Calculated properties

Q: What does LDA give for TaNbP2 in Pc (remark: doubtful: it includes the strain energy of another functional's geometry)?
A: The formation energy referenced to the I41md phases of NbP and TaP is -1.225 meV per atom.